DFT results

Formula & Symmetry & Theory & Remark & Energy of mixing from PdCu4Ni2 and PdFe4Ni2 in the P-1 structure [meV/atom] \\
\hline
Pd-Fe-Cu-Ni compound PdFe$_{2}$Cu$_{2}$Ni$_{2}$ & P$\bar{1}$, #2 & DFT-HSE06 & doubtful: it includes the strain energy of another functional's geometry & -51.16 \\